Crystal, Space group, Functional, Result
ScCuBeP2, "P3m1, trigonal", r2SCAN, mean net atomic charge of Sc from Bader analysis 1.68 e; mean net atomic charge of Cu from Bader analysis 0.22 e; mean net atomic charge of Be from Bader analysis 1.61 e; mean net atomic charge of P from Bader analysis -1.76 e
Cs3AcNb2O8, "P-3m1, trigonal", r2SCAN, effective mass of holes in the a–b plane 13 m0; effective hole mass along the crystallographic c axis 4.0 m0
Y5AgS8, I-4, r2SCAN, E_hull 49 meV/atom; cohesive energy (E_coh) 5.48 eV atom⁻¹; density ρ 4.61 g/cm³
NiV(BO3)2, "P-1, triclinic", r²SCAN+U, "first-order pressure coefficient of the electronic gap 0.3 meV/GPa; calculated band-gap deformation potential dE_g/d ln V -0.06 eV; calculated change in the smallest direct energy gap per unit volumetric strain 0.10 eV; volume dependence of the magnetic moment, ∂ln m/∂ln V 0.19; B 178 GPa"